crystal	space group	functional	result
orthorhombic Y4MnGe8	Pmm2	r²SCAN	density of states at the Fermi level 0.32 per eV per atom
tetragonal Hf2TiO6	P4_2/mnm	r2SCAN + SOC	spin-orbit-induced spin splitting in the valence band 0.00 meV; coefficient α of the SOC-induced valence-band spin splitting 0.00 eV Å; spin splitting ΔCB 0.00 meV; linear spin-splitting coefficient of the conduction band 0.00 eV Å
orthorhombic SrCuPuSe3	Cmcm	r2SCAN+rVV10	electron effective mass 6.00 m0
CsVN2	Fd-3m	r²SCAN	energy separation ΔE to the next valence band 0.00 eV
triclinic C32H36FeN4	P-1	r2SCAN+rVV10	modulus of rigidity 4.9 GPa; modulus of elasticity in tension 13.2 GPa; Poisson's coefficient ν 0.34; theoretical density 1.46 g/cc; inverse volume compressibility 12.7 GPa; universal anisotropy 3.5
AgAlP2S6	C2	r2SCAN+rVV10 shifted to the HSE06 gap	direct absorption edge (α = 1 μm⁻¹) 3.33 eV; theoretical absorption onset energy minus bandgap 0.52 eV; direct absorption edge (α = 10 μm⁻¹) 3.52 eV; direct contribution to the absorption coefficient at 589 nm 0.00 per μm; theoretical maximum power conversion efficiency of a 0.5 μm thick solar cell from direct absorption 1.8 %
rhombohedral Sr2La3CuFe4O15	R-3m	r2SCAN+U	formation energy per atom -2.49 eV/atom
monoclinic Zr5Ir	C2/m	r²SCAN	intraband plasma frequency 3.90 eV; r.m.s. Fermi speed 3.32 ×10⁵ m/s; product of electrical resistivity ρ and carrier mean free path λ 11.5 ×10⁻¹⁶ Ω m²; minimum plasma energy ħω_p 3.22 eV; Drude plasma energy (maximum over directions) 4.95 eV; electrical resistivity times electron mean free path (ρ·λ) for transport along the best axis 7.23 ×10⁻¹⁶ Ω m²
orthorhombic CoNiZn2	Cmmm	r²SCAN	Co-site Vzz 5.49 ×10²¹ V/m²; η of the EFG at Co 0.24; magnitude of the Co quadrupole coupling constant 55.7 MHz; highest-frequency Co NQR line 11.9 MHz; Ni-site Vzz 3.19 ×10²¹ V/m²; η of the EFG at Ni 0.01
tetragonal CsFeRuAs2	I-4m2	r²SCAN	formation energy per atom -0.41 eV/atom
trigonal TlMnSbCl6	P312	r2SCAN+U+rVV10	Sb-site Vzz 0.56 ×10²¹ V/m²; η of the EFG at Sb 0.02; magnitude of the Sb quadrupole coupling constant 7.41 MHz; highest-frequency Sb NQR line 2.22 MHz; Cl-site Vzz -8.45 ×10²¹ V/m²; η of the EFG at Cl 0.91
Y3RhSn3Ge2	P-62m	r²SCAN	formation energy per atom -0.73 eV/atom